First-principles data

| Crystal | Symmetry | Case | Theory | Remark | Result |
|---|---|---|---|---|---|
| Ta8RuAlC6 | P-6m2 | - | HSE | - | density of states N(E) averaged over approximately EF ± 0.4 eV 0.300 states/eV per atom |
| Zr6NO | P-31c, no. 163 | F_O, 1 in 4 | r²SCAN | - | density of states N(E) averaged over approximately EF ± 0.4 eV 0.622 states/eV per atom |
| Y2Ga2Se | R-3m, no. 166 | Te_Se, 1 in 7 | HSEsol | - | density of states N(E) averaged over approximately EF ± 0.4 eV 0.188 states/eV per atom |
| CaPd4Ga6 | P-6m2, no. 187 | Pt_Pd (9-fold site), 1 in 12 | HSE | - | density of states N(E) averaged over approximately EF ± 0.4 eV 0.302 states/eV per atom |
| YNbN2 | P6_3/mmc, no. 194 | Zr_Nb, 1 in 8 | GGA-PBEsol | - | density of states N(E) averaged over approximately EF ± 0.4 eV 0.133 states/eV per atom |
| Sr2Au4AlSn3 | P-4m2, no. 115 | - | mBEEF | - | density of states N(E) averaged over approximately EF ± 0.4 eV 0.366 states/eV per atom |
| ScHf2Rh4Zn | R-3m | Al substituting for Zn, 1 in 4 | HSE | - | density of states N(E) averaged over approximately EF ± 0.4 eV 0.450 states/eV per atom |
| Ca5LaAg4Ga2 | P4/mmm, no. 123 | middle pair | HISS | - | density of states N(E) averaged over approximately EF ± 0.4 eV 0.550 states/eV per atom |
| filled skutterudite BaPt4Ge12 | - | Al_Ge, 8.33% Al | r²SCAN | - | density of states N(E) averaged over approximately EF ± 0.4 eV 0.433 states/eV per atom |
| CrTiHfN3 | P3m1 | neutral Hf vacancy, 24-atom cell | HSE | not the ground state | density of states N(E) averaged over approximately EF ± 0.4 eV 0.176 states/eV per atom; spin polarization near EF -14.84 %; highest spin moment of any atom 2.594 μ_B |
| YSc5S6 | C2/m, no. 12 | N_i^{0}, 36-atom cell | HSE | - | density of states N(E) averaged over approximately EF ± 0.4 eV 0.381 states/eV per atom |
| YPtCuGa2 | P4/nmm | Sc substituting for Y, 1 in 6 | r²SCAN | - | density of states N(E) averaged over approximately EF ± 0.4 eV 0.493 states/eV per atom |
| Ti7WC6N2 | Pm, no. 6 | Hf_Ti (site 1 of 7), 1 in 14 | r²SCAN | - | density of states N(E) averaged over approximately EF ± 0.4 eV 0.298 states/eV per atom |
| BaIrIn4 | Pmma | - | GGA-PBEsol | - | density of states N(E) averaged over approximately EF ± 0.4 eV 0.348 states/eV per atom |
| ZrAuGe2 | C2/m, no. 12 | - | HSEsol | - | density of states N(E) averaged over approximately EF ± 0.4 eV 0.368 states/eV per atom |
| Mg4RhCu3 | P4/mmm, no. 123 | H_i^{0}, 32-atom cell | WC | - | density of states N(E) averaged over approximately EF ± 0.4 eV 0.374 states/eV per atom |
| CdCu2O3 | Pmmn | - | GGA-PBEsol | - | density of states N(E) averaged over approximately EF ± 0.4 eV 0.294 states/eV per atom |
| HfWO4 | P4/nmm | - | vdW-DF-cx | - | density of states N(E) averaged over approximately EF ± 0.4 eV 0.693 states/eV per atom |
| ordered Sc2Zn3Si0.5Ge0.5 | Fmm2, no. 42 | - | vdW-DF3-opt2 | - | density of states N(E) averaged over approximately EF ± 0.4 eV 0.556 states/eV per atom |
| Ti6CoNi2Pd3 | Cmmm, no. 65 | - | r²SCAN | - | density of states N(E) averaged over approximately EF ± 0.4 eV 1.172 states/eV per atom; Hill shear modulus 45.96 GPa; VRH Young's modulus 126.5 GPa; Poisson's ratio (Hill) 0.377; longitudinal wave speed cL in a polycrystal 5.522 km/s; S-wave velocity of the polycrystalline material 2.455 km/s |
| Ti3NbRu4 | P4/mmm, no. 123 | - | BLYP | - | density of states N(E) averaged over approximately EF ± 0.4 eV 0.678 states/eV per atom |
| NbCoAl | I4mm | Ti substituting for Nb, 1 in 9 | r²SCAN | - | density of states N(E) averaged over approximately EF ± 0.4 eV 0.641 states/eV per atom; spin polarization near EF -11.85 %; net spin magnetic moment per cell 11.4 μ_B; highest spin moment of any atom 1.269 μ_B |
| V7SiAl4C4 | C2/m, no. 12 | close pair | HSE | - | density of states N(E) averaged over approximately EF ± 0.4 eV 0.378 states/eV per atom |
| Ti2NbAl3 | Cmmm, no. 65 | - | r²SCAN-L | - | density of states N(E) averaged over approximately EF ± 0.4 eV 0.678 states/eV per atom |
| ordered Ba0.5Ca0.5PtGa | P-3m1, no. 164 | Mg_Ca, 1 in 4 | TM | - | density of states N(E) averaged over approximately EF ± 0.4 eV 0.577 states/eV per atom |
| 6R-tantalum(IV) sulfide | R3m, no. 160 | Hf_Ta (site 1 of 2), 1 in 8 | BEEF-vdW | doubtful: the cells may differ in a second way, such as a distortion that only some of them made, so their differences needn't come from the stated change | density of states N(E) averaged over approximately EF ± 0.4 eV 0.462 states/eV per atom |
| SrCuAlN | P4/nmm, no. 129 | - | HSE | - | density of states N(E) averaged over approximately EF ± 0.4 eV 0.200 states/eV per atom |
| TaSe3 | P21/m | Sr substituting for Ta (site 1 of 2), 1 in 12 | r²SCAN+rVV10 | - | density of states N(E) averaged over approximately EF ± 0.4 eV 0.150 states/eV per atom |
| TiNbWAl | F-43m, no. 216 | Ti_W^{0}, 32-atom cell | GGA-PBEsol | - | density of states N(E) averaged over approximately EF ± 0.4 eV 0.727 states/eV per atom |
| Ta2W2SSe7 | Pm | neutral Se vacancy (site 7 of 7), 24-atom cell | rVV10 | - | density of states N(E) averaged over approximately EF ± 0.4 eV 0.520 states/eV per atom |
| PdGa5 | I4/mcm | Ni substituting for Pd, 1 in 4 | MS1 | doubtful | density of states N(E) averaged over approximately EF ± 0.4 eV 0.242 states/eV per atom |
| ZrAuGa | P3m1, no. 156 | - | GGA-PBEsol | - | density of states N(E) averaged over approximately EF ± 0.4 eV 0.353 states/eV per atom |